Simulation summary

transition-state theory on r2SCAN-D4//PBE0-D3(BJ) predicts that the gas-phase reaction PH2(OEt) → PH2(OH) + C2H4 (remark: not checked against measurements) has a lg(k∞/s⁻¹) at T = 200 °C of -12.3, a lg(k∞/s⁻¹) at T = 300 °C of -7.7 and a lg(k∞/s⁻¹) at T = 400 °C of -4.4.
HSE predicts that interstitial Cu in monoclinic HfO2 (P21/c) (charge +2, spin 1/2, about Ci symmetry, nucleus: Hf with 7 O at 2.04 to 2.23 Å and 1 Cu at 2.55 Å, 2.55 Å from the atom with the most spin, mean of 2 alike) has a N↑ − N↓ in the atom's Voronoi cell of -0.005 electrons and an atomic d spin population ρ_d (PAW sphere) of -0.004 electrons.
LAK on r2SCAN geometries gives an O atom (bonded to 3 Ga; 3.84 Å from the defect) at an O vacancy holding one H (charge +1; as H on metal; the missing O was bonded to 2 Ga and 1 Zn; nearest metals Ga at 1.8 Å, Zn at 2.0 Å, Ga at 2.8 Å, Zn at 3.2 Å and In at 3.3 Å) in amorphous-phase InGaZnO4 (remark: such values missed their lab check; a learned potential made the glass) a ¹⁷O quadrupolar coupling constant C_Q of 5.50 MHz.
r2SCAN+rVV10 gives (ethylcyclopentadienyl)(pyrrolyl)ruthenium adsorbed on bare Mo(110) (1.12 nm² cell) (remark: the adsorbed molecule has a nearly broken bond) a molecular adsorption energy (negative if bound) of -4.46 eV.
r2SCAN+rVV10 predicts that the etch step (*O)2SiF2 + HCl(g) → (*O)SiClF2 + *OH (HCl breaking the Si-O back bond; once the site has reacted with 1 HF) on amorphous SiO2 surface with an OH density of 4.1 nm⁻² (Si site, starting bonds (Å): F 1.57, F 1.57, O 1.61, O 1.61, cell 1.45 nm²) (remark: not checked against measurements; one patch of a glass that a learned potential made; one site of one small amorphous model; the surface is metastable, as it has a lower form) has a pre-reaction adsorption energy, negative for a bound state of -0.52 eV, an energy of the product relative to the separated reactants of -0.03 eV and a lowest reaction energy found among the sites, separated reactants to product of -0.09 eV.
transition-state theory with Eckart tunneling on PW6B95-D3(BJ)//ωB97X-D3(BJ) gives the gas-phase metathesis Si(CH3)3(N(CH3)2) + Si2H6 → SiH(CH3)2(N(CH3)2) + CH3SiH2SiH3 (remark: not checked against measurements) a log10(k_∞/cm³ molecule⁻¹ s⁻¹) at 100 °C of -52.7, a log10(k_∞/cm³ molecule⁻¹ s⁻¹) at 200 °C of -44.9, a log10(k_∞/cm³ molecule⁻¹ s⁻¹) at 300 °C of -39.8 and a log10(k_∞/cm³ molecule⁻¹ s⁻¹) at 400 °C of -36.2.
HSE gives two H trapped at one O vacancy in amorphous In–Ga–Zn–O with an In:Ga:Zn cation ratio of 3:1:1 (mean of the values at the individual sites) (remark: a learned potential made the glass; not checked against measurements; a larger cell would probably lower r2SCAN's barrier at most sites) a minimum activation barrier for one-step recombination of two metal-bound H into H2 at charge 0 of 1.18 eV.
r2SCAN + T-matrix and Boltzmann transport predicts that a substitutional Ta dopant (Ta_{Si}) in Si (charge state -1, 2 unpaired electrons, free-carrier scattering neglected, defect concentration 1 × 10²⁰ cm⁻³) (remark: this method missed its lab check on dopants that give free carriers; leaves out scattering by the defect's spin or reorientation) has a mean rate of pure mass-difference scattering of phonons by defects at 1 THz of 1.0 ns⁻¹, a mean rate of pure mass-difference scattering of phonons by defects at 1.5 THz of 9.0 ns⁻¹, a mean rate of pure mass-difference scattering of phonons by defects at 2 THz of 88 ns⁻¹, a mean rate of pure mass-difference scattering of phonons by defects at 3 THz of 190 ns⁻¹, a mean rate of pure mass-difference scattering of phonons by defects at 4 THz of 78 ns⁻¹ and a mean rate of pure mass-difference scattering of phonons by defects at 6 THz of 72 ns⁻¹.